Computed values

- SbInO3 (space group Pnma, No. 62): r²SCAN volume 13.5 Å^3/atom
- ordered NaCd0.5Zn0.5F3 (space group Fm-3m, No. 225): HSE average electron effective mass 0.49 m₀
- La4PtO8 (space group Cmmm, No. 65), at 3 GPa: r2SCAN+D3(BJ)-ATM average electron effective mass 0.58 m₀
- RaHg2P2 (space group P-3m1): TM density of states within about 0.2 eV of the Fermi energy 0.066 states/eV per atom